Simulation summary

pristine monoclinic ZrO2(-111), Br atom (in Br3Si; bonded to Si; one of 2 alike) of reacted SiBr4 (split into Br3Si (on O and Zr) and Br (on Zr)), θ = 0.75 nm⁻²; PBEsol ΔSCF on r²SCAN+rVV10 geometries (remark: not checked against measurements; other products may be lower); chemical shift ΔEb of the bromine 3d5/2 binding energy relative to bromine bonded to silicon in SiBr4 vapour: -0.80 eV
a-SiO2 (4.1 OH/nm²), Br atom (in AlBr; bonded to Al) of the adsorbed product of the step O-H* + O-AlBr2* → (O)2AlBr* + HBr (earlier: AlBr3 monomer binds at O-H and loses Br as HBr), θ = 0.69 nm⁻²; r²SCAN ΔSCF on r²SCAN+rVV10 geometries (remark: not checked against measurements; one small patch, and a learned potential made the glass; the surface is metastable, as it has a lower form; the product may have lower forms); chemical shift ΔEb of the bromine 3d5/2 binding energy relative to bromine bonded to aluminum in AlBr3 vapour: -1.32 eV; initial-state contribution to the Br 3d5/2 core-level shift relative to Br bonded to Al in gas-phase AlBr3: -0.84 eV; final-state effect on the Br 3d5/2 core-electron binding energy shift from Br bonded to Al in gaseous AlBr3: -0.48 eV
hydroxylated monoclinic HfO2(-111) surface (2.3 terminal OH/nm², 2.3 bridging OH/nm²), Br atom (bonded to Hf of the surface; accepting an H bond from O) of reacted SiBr4 (split into Br3Si (on Hf and O) and Br (on Hf)), θ = 0.76 nm⁻²; r²SCAN ΔSCF on r²SCAN+rVV10 geometries (remark: not checked against measurements; other products may be lower); chemical shift ΔEb of the bromine 3d5/2 binding energy relative to bromine bonded to silicon in SiBr4 vapour: -3.55 eV; initial-state contribution to the Br 3d5/2 core-level shift relative to Br bonded to Si in gas-phase SiBr4: -2.34 eV; final-state effect on the Br 3d5/2 core-electron binding energy shift from Br bonded to Si in gaseous SiBr4: -1.21 eV
bare W(110), Br atom (bonded to 3 W of the surface; one of 2 alike) of reacted Br2 (split into 2 × Br (on W)), coverage 0.88 per nm²; RPBE ΔSCF on r²SCAN+rVV10 geometries (remark: not checked against measurements; other products may be lower); Br 3d5/2 XPS BE shift (ref. Br bonded to Br in Br2 gas, adsorbate-free surface WF added): -2.80 eV